Simulation summary

When IrV8 (110) in I4/mmm, no. 139 (12.6 Å thin film) is calculated with hybrid DFT (HSE06), the work function φ is 5.0 eV.

When SrGeN2 in P21/c, no. 14 is calculated with r2SCAN+SOC (remark: doubtful: it includes the strain energy of another functional's geometry), the E_form is -0.7 eV per atom.

When a neutral carbon interstitial in Nb2Ta2HfC5 in C2/m, no. 12 (simulation box of 30 atoms) is calculated with DFT-PBEsol, the near-Fermi-level density of states (DOS, window half-width ≈ 0.4 eV) is 0.302 states/eV per atom.

We ran v2-sregTM on the (11-20) surface of Fe2Co in P-3m1 (7.9 Å film) and found that its net spin moment is 2.4 μB per atom.

When SmRh in Pm-3m is calculated with DFT (LDA), the near-Fermi-level density of states (DOS, window half-width ≈ 0.4 eV) is 4.292 states/eV per atom, the spin polarization near the Fermi level is 87.73 % and the highest spin moment of any atom is 5.443 μ_B.

When a neutral scandium-on-yttrium antisite defect (site 1 of 2) in ScY3La12 in P4/mmm, no. 123 (simulation box of 32 atoms) is calculated with r2SCAN+SOC, the near-Fermi-level density of states (DOS, window half-width ≈ 0.4 eV) is 1.432 states/eV per atom.

When NiPd5 (10-10) in R32, no. 155 (8.1 Å thin film) is calculated with GAM, the near-Fermi-level density of states (DOS, window half-width ≈ 0.2 eV) is 1.676 states/eV per atom, the spin polarization near the Fermi level is -77.02 % and the highest spin moment of any atom is 1.043 μ_B.

We ran DFT-PBEsol on ordered Si0.25Ge0.75O2 in P-4, no. 81 and found that its median photon energy of the optical transitions is 10.53 eV and its excess enthalpy over a mechanical mixture of I-42d SiO2 and I-42d GeO2 is 8.952 meV per atom.

We ran vdW-DF3-opt2 on Al3B3N3SbP2 in P31m and found that its harmonic mean of the directional hole effective masses is 0.443 mₑ and its excess enthalpy over a mechanical mixture of P3m1 AlBNP and P3m1 AlBNSb is -3.164 meV per atom.

When TaTi8 (110) in I4/mmm, no. 139 (6.1 Å thin film) is calculated with vdW-DF-C09 (remark: doubtful: it includes the strain energy of another functional's geometry), the specific surface energy is 2.1 J/m².

We ran DFT (LDA) on niobium incorporated on the gallium sublattice in wurtzite GaP (sublattice concentration 1/18) and found that its total spin moment ms of the cell is 2 μ_B and its highest spin moment of any atom is 1.045 μ_B.

We ran SevenNet-0 (machine-learned potential) on a neutral sodium-on-indium antisite defect in InBiNa2Se4 in P2/m, no. 10 (32-atom cell, chemical potentials of the pure elements) and found that its formation energy is -0.2 eV.

We ran r2SCAN+SOC on the (001) surface of Au3In in Pmmn (10.3 Å film) and found that its work function φ is 4.9 eV.

When half-Heusler NiTiGe is calculated with OFR2, the harmonic mean of the directional hole effective masses is 0.835 mₑ.

We ran DFT (r2SCAN) on KAlSeTe in I212121 and found that its E_form is -1.1 eV per atom.

We ran hybrid DFT (HSE06) on a neutral sodium-on-thallium antisite defect (next to 4 K, 2 Na and 6 Tl) in Tl13Na3K8 in R-3m, no. 166 (simulation box of 24 atoms) and found that its near-Fermi-level density of states (DOS, window half-width ≈ 0.4 eV) is 0.348 states/eV per atom.

When a thin (10-10)-oriented layer of InPt2Gd (thickness ≈ 8 Å) is calculated with DFT-PBEsol, the theoretical Eg is 0.0 eV.

When LaCaBaN2 in P2/m, no. 10 is calculated with PET-OMat-S (machine-learned potential) (remark: doubtful: it includes the strain energy of another functional's geometry), the E_form is -0.9 eV per atom.

We ran hybrid DFT (HSE06) on PdLa in Pnma, no. 62 and found that its near-Fermi-level density of states (DOS, window half-width ≈ 0.4 eV) is 0.588 states/eV per atom.

We ran DFT (r2SCAN) on zirconium incorporated on the titanium sublattice in Al4CuTi in I4/mmm, no. 139 (sublattice concentration 1/4) and found that its near-Fermi-level density of states (DOS, window half-width ≈ 0.4 eV) is 0.742 states/eV per atom.

When Au5PdCa8 in I-4, no. 82 is calculated with DFT (r2SCAN), the lattice constant a is 9.019 Å and the unit-cell parameter c is 9.066 Å.

We ran DFT (r2SCAN) on nitrogen incorporated on the phosphorus sublattice in NiAs-type AlP (sublattice concentration 1/24) (remark: doubtful: two programs disagree under PBEsol) and found that its energy of substitution is -0.1 eV.

When platinum incorporated on the rhodium sublattice in L12 Rh3Nb (dopant: Pt, 3.7%) is calculated with DFT (LDA), the near-Fermi-level density of states (DOS, window half-width ≈ 0.4 eV) is 0.620 states/eV per atom.

When Bi substituting for Ti in LiNbO3-type MgTiO3 in R3c (1 in 8) is calculated with DFT-PBEsol, the theoretical energy separation between the highest filled and lowest empty states is 0.066 eV.